{"compound": "Na3YCl6", "space_group": "Fm-3m", "method": "SCAN", "theoretical electronic band gap [eV]": 4.6}